| Compound | Space group | System | Method | Remark | Isotropic ¹⁷⁷Hf hyperfine coupling a [MHz] | Axial ¹⁷⁷Hf hyperfine coupling b (A∥ = a + 2b) [MHz] |
|---|---|---|---|---|---|---|
| monoclinic HfO2 | P21/c | Tc on Hf's site, charge +1, spin 1, about C1 symmetry, nucleus: Hf with 7 O at 2.03 to 2.24 Å, 3.41 Å from the atom with the most spin | r²SCAN on HSE06 geometries | hardly checked against measurements for such a metal; the isotropic part lacks core polarization | 8.72 | 0.62 |